Computed values

Task: estimate the MACE-MPA-0+D3(BJ) (machine-learned potential) result for Hf3Zr3N6S2O (space group Cm).
Answer: volume 13 Å^3/atom

Task: estimate the DFT-PBEsol result for MgInPO5 (space group P21/c).
Answer: volume 13 Å^3/atom

Q: What does PBE+D3 give for Cs2Pb2ICl3Br2 (space group Fmmm)?
A: The volume is 41 Å^3/atom.

Q: What does DFT (LDA) give for Si3C5 (space group P-43m)?
A: The volume is 9 Å^3/atom.